compound; symmetry; method; result
SrPt(BO3)2; R-3; r2SCAN shifted to the HSE06 gap; "absorption threshold for vertical transitions at α = 1 μm⁻¹ 4.24 eV; computed energy difference ΔE (absorption onset minus band gap) 0.19 eV; absorption threshold for vertical transitions at α = 10 μm⁻¹ 4.47 eV; optical absorption coefficient for vertical transitions at a wavelength of 589 nm 0.00 per μm; theoretical maximum power conversion efficiency of a 0.5 μm thick solar cell from direct absorption 0.0 %"
NbPd5Zn4; P4/mmm; r2SCAN; "mean Bader atomic volume of niobium 14.5 Å³; mean Bader atomic volume of palladium 16.8 Å³; mean Bader atomic volume of zinc 11.2 Å³"
Cs4SnO4; P21/c; HSE06; "computed direct gap E_g^dir 4.11 eV; computed E_g^SOC 4.11 eV; computed direct gap E_g,dir with spin-orbit coupling included 4.11 eV"
Cs3U3SnSe8; R-3m; r2SCAN+rVV10; "d_NN(U–Se) 2.86 Å; d_NN(Sn–Se) 3.00 Å; d_NN(Cs–Se) 3.58 Å"